compound; symmetry; case; functional; remark; result
Cu4OSe; P-43m; -; revPBE+D3(BJ); -; "calculated widest gap near the Fermi level 1.191 eV; calculated gap between filled and empty levels 1.191 eV"
ZnCdTe2; I-42d; neutral Cd vacancy, 32-atom cell, from the pure elements; MACE-MPA-0 (machine-learned potential); -; formation energy 1.48 eV
AlInO3; R32; substitutional N impurity at the O site (NO) (next to 2 Al and 2 In), site fraction 1/24; HSE06@PBE; -; "calculated widest gap near the Fermi level 2.153 eV; calculated gap between filled and empty levels 2.153 eV; net spin moment of the cell 1 μB; largest spin moment on one atom 0.250 μB"
Zn4HfSrSb4; P2/m; substitutional In impurity at the Zn site (InZn) (7-fold site), In doping level: 12.5%; r2SCAN+rVV10; -; density of states within about 0.4 eV of the Fermi level 0.322 states/eV per atom
La4N3HF2; Pm; -; PBEsol; -; volume 16.9 Å³ per atom
PbIn3Pd12; Im-3m; -; MACE-MPA-0 (machine-learned potential); -; "transverse speed of sound in a polycrystal 1.981 km/s; elastic Debye temperature 257.5 K"
WTa2S6; Cm; sheet, 2 monolayers; optB88-vdW; -; work function 6.19 eV
MgZnCdO3; Cm; -; SevenNet-0 (machine-learned potential); -; volume 13.7 Å³ per atom
ordered NbAs0.5P0.5(010) slab; Imm2; thickness t = 3.4 Å; optB88-vdW; -; ionization energy 5.08 eV
CsCl-type ruthenium monosilicide; Pm-3m; neutral Ru vacancy defect (VRu), 32-atom simulation cell; PBEsol; -; "mean outward shift of the defect site's first shell of neighbours -0.113 Å; largest shift of a host atom 0.113 Å"
ordered Hf0.75Ti0.25C; R-3m; neutral Hf vacancy defect (VHf) (site 1 of 2), 32-atom simulation cell; PBE; -; density of states within about 0.4 eV of the Fermi level 0.296 states/eV per atom
Ni2RuSi6; Immm; -; PBE; without LO-TO splitting; highest zone-center phonon 377 cm⁻¹
WZrN2O2; C2/m; -; BLYP; doubtful; hole mass (harmonic mean over directions) 2.201 m_e
ordered In0.5Ga0.5N(100) slab; Pmn21; thickness t = 10.2 Å; HSE06@PBE; -; electron affinity 4.57 eV
Fe2Co(010) slab; Cmmm; thickness t = 5.9 Å; LDA; -; largest spin moment on one atom 2.679 μB
Pb2Sn2S3Se; P1; neutral S-on-Se antisite, 32-atom cell, from the pure elements; PBE; doubtful: it includes the strain energy of another functional's geometry; formation energy -0.15 eV
TaGeSi; P3212; -; PBEsol; -; density of states within about 0.2 eV of the Fermi level 0.386 states/eV per atom
BiSbSeTe2; R3m; sheet, 2 layers; PBE+D3(BJ); -; cleavage energy 0.46 J/m²
SnSO4; Pnma; -; r2SCAN+rVV10; -; calculated band gap 4.19 eV
Cu5Lu; I-4m2; neutral Lu vacancy defect (VLu), 24-atom simulation cell, -2% equibiaxial strain parallel to (001); PBEsol; -; density of states within about 0.4 eV of the Fermi level 0.434 states/eV per atom
B2 AuMg; Pm-3m; neutral Au antisite on the Mg site (AuMg), Mg-rich limit, 32-atom supercell; r2SCAN; doubtful: it includes the strain energy of another functional's geometry; formation energy 2.27 eV
CdPtHf4(100) slab; C2/m; thickness t = 17.3 Å; r2SCAN; -; work function 4.24 eV
ordered In0.5Al0.5N(11-20) slab; R-3m; thickness t = 7.7 Å; r2SCAN+D4; -; work function 4.40 eV
3R-niobium(IV) sulfide; -; sheet, 1-layer-thick film; PBE+D3(BJ); -; cleavage energy 0.55 J/m²